Simulation summary

* cubic MnZrF6 (Fm-3m), -1% biaxial strain in the (001) plane: r²SCAN (remark: without LO-TO splitting) highest phonon wavenumber at q = 0 (without LO–TO splitting) 655 1/cm
* MnFe2Si (Fm-3m), +0.75% uniaxial strain along [001]: HSE (remark: doubtful; without LO-TO splitting) highest phonon wavenumber at q = 0 (without LO–TO splitting) 437 1/cm
* BaIn2O2 (I41/amd), in the BaAu2O2 lattice: HSE (remark: without LO-TO splitting) highest phonon wavenumber at q = 0 (without LO–TO splitting) 472 1/cm
* GeSi5C5Sn (P3m1), at 20 GPa: PET-MAD-S 1.6 (machine-learned potential) (remark: without LO-TO splitting) highest phonon wavenumber at q = 0 (without LO–TO splitting) 1001 1/cm
* Sr6S5Se (C2/m), (001) plane strained biaxially by +2.25%: GGA-PBEsol (remark: without LO-TO splitting) highest phonon wavenumber at q = 0 (without LO–TO splitting) 227 1/cm
* Ti2Os3P2 (R3m): PBEsol+U (remark: without LO-TO splitting) highest phonon wavenumber at q = 0 (without LO–TO splitting) 335 1/cm
* Ag3Ga (Pm-3m), (111) plane strained biaxially by -1.6%: r²SCAN (remark: without LO-TO splitting) highest phonon wavenumber at q = 0 (without LO–TO splitting) 176 1/cm
* Hg7S5Se2 (R3m): PET-OMAD-S (machine-learned potential) (remark: without LO-TO splitting) highest phonon wavenumber at q = 0 (without LO–TO splitting) 278 1/cm
* Ba3Ti2S7 (I4/mmm), at 2 GPa: r²SCAN (remark: without LO-TO splitting) highest phonon wavenumber at q = 0 (without LO–TO splitting) 340 1/cm
* Sr2Fe2OS2Br2 (I4/mmm): HSE12 (remark: without LO-TO splitting) highest phonon wavenumber at q = 0 (without LO–TO splitting) 314 1/cm
* RuCd2 (P4/mmm), in the RuIn2 lattice: HSE (remark: without LO-TO splitting) highest phonon wavenumber at q = 0 (without LO–TO splitting) 232 1/cm
* Rb2BaPtO4 (I-4m2), in the K2BaPtO4 lattice: r²SCAN (remark: without LO-TO splitting) highest phonon wavenumber at q = 0 (without LO–TO splitting) 744 1/cm